Formula & Space group & Case & Theory & Remark & Result \\
\hline
β-Si3N4 & P63/m & vacancy of Si, charge -3, spin 1/2, about Cs symmetry, nucleus: N with 3 Si at 1.73 Å, 2.81 Å from the atom with the most spin & PBEsol on HSE06 geometries & - & isotropic hyperfine parameter A_iso of ¹⁴N 0.71 MHz; nitrogen-14 anisotropic hyperfine parameter (A∥ − a)/2 0.73 MHz; ¹⁴N nuclear quadrupole coupling constant -2.41 MHz; spin density integrated over the atom's Voronoi cell 0.012 electrons \\
wurtzite AlN & P63mc & Ge on N's site, charge +2, spin 3/2, about C3v symmetry, nucleus: N with 4 Al at 1.84 to 1.90 Å, 3.37 Å from the atom with the most spin, mean of 3 alike & HSE06 & - & isotropic hyperfine parameter A_iso of ¹⁴N 2.43 MHz; nitrogen-14 anisotropic hyperfine parameter (A∥ − a)/2 0.91 MHz; ¹⁴N nuclear quadrupole coupling constant 0.21 MHz; EFG asymmetry parameter η 0.47; spin density integrated over the atom's Voronoi cell 0.048 electrons; s-orbital spin population in the atom's PAW sphere 0.003 electrons \\
α-GaN & - & Feᵢ, charge +2, spin 2, about Cs symmetry, nucleus: N with 1 Fe at 1.93 Å and 4 Ga at 1.99 to 2.20 Å, 1.93 Å from the atom with the most spin & r2SCAN on HSE06 geometries & in a test radical the isotropic part was over 25% off the all-electron value & isotropic hyperfine parameter A_iso of ¹⁴N 6.58 MHz; nitrogen-14 anisotropic hyperfine parameter (A∥ − a)/2 0.16 MHz \\